Calculated properties

| crystal | symmetry | case | method | quadrupole coupling eQVzz/h of ¹¹B [MHz] | net spin on the atom (in its Voronoi cell) [electrons] |
|---|---|---|---|---|---|
| BN | F-43m | C on N's site next to S on N's site, charge +1, spin 1/2, about Cs symmetry, nucleus: B with 2 N at 1.52 Å, 1 C at 1.57 Å and 1 S at 1.81 Å, 1.57 Å from the atom with the most spin | r2SCAN on HSE06 geometries | 1.85 | 0.037 |